MACE-MPA-0 (machine-learned potential) predicts that MoPt7 [I4/mmm] has a bulk modulus B of 262 GPa.

EAM (force field) predicts that Co₃FePd₃ [R3m, rhombohedral] has a bulk modulus B of 180 GPa.

GGA-PBEsol gives CsCdAs3O6 [R3] a bulk modulus B of 26 GPa.

r²SCAN gives AuHf₄Pt₃ [Pm, monoclinic] a bulk modulus B of 182 GPa.